Task: estimate the r2SCAN result for cubic Rh3InC (Pm-3m).
Answer: volume per atom 13.6 Å³/atom

Task: estimate the r2SCAN result for monoclinic K6Zn2O5 (C2/m).
Answer: volume per atom 19.7 Å³/atom